Crystal  Symmetry  Theory  Mean distance d_avg of the 12 nearest atoms from the Bi site [Å]
AuAg7InBi  Pm  GGA-PBEsol  3.376